Computed values

| crystal | case | method | remark | result |
|---|---|---|---|---|
| amorphous SnO2 | reaction Sn-O + H2O → Sn-OH + H-O of one molecule with one Sn-O bond, at one 1.97 Å bond picked for a low product, with the attacked Sn bonded to 5 O, and the leaving O to 2 Sn at an angle of 142° to the bond, with the molecule beside it, before it reacts | r2SCAN+rVV10 | a learned potential made the glass; other bonds change too | Bader charge on Sn at the site of attack 2.52 e; net atomic charge of the leaving O from Bader analysis -1.26 e; Bader charge q of the O from the incoming molecule -1.32 e; Bader effective charge of the H atom that undergoes transfer 0.68 e |
| vitreous ZnSnO₃ | reaction Sn-O + NH3 → Sn-NH2 + H-O of one molecule with one Sn-O bond, at one 1.96 Å bond picked for a low transition state, with the attacked Sn bonded to 5 O, and the leaving O to 1 Sn and 2 Zn at angles of 110° and 112° to the bond, with the molecule beside it, before it reacts | r2SCAN+rVV10 | a learned potential made the glass; other bonds change too | Bader charge on Sn at the site of attack 2.50 e; net atomic charge of the leaving O from Bader analysis -1.29 e; Bader charge q of the N from the incoming molecule -1.36 e; Bader effective charge of the H atom that undergoes transfer 0.45 e |